{"compound": "hexagonal B2Ru3Tb", "space_group": "P6/mmm", "method": "r2SCAN meta-GGA", "reflectance at 450 nm [%]": 44, "reflectance at 550 nm [%]": 43, "reflectance at 633 nm [%]": 59, "reflectance at 650 nm [%]": 62}
{"compound": "monoclinic Ca3O12Ti4Y", "space_group": "Pm", "method": "r²SCAN+U", "44 component of the elastic stiffness tensor in Voigt notation [GPa]": 109, "55 component of the elastic stiffness tensor in Voigt notation [GPa]": 85.8, "66 component of the elastic stiffness tensor in Voigt notation [GPa]": 97.4, "15 component of the elastic stiffness tensor in Voigt notation [GPa]": 4.6, "25 component of the elastic stiffness tensor in Voigt notation [GPa]": 2.8, "35 component of the elastic stiffness tensor in Voigt notation [GPa]": -2.6}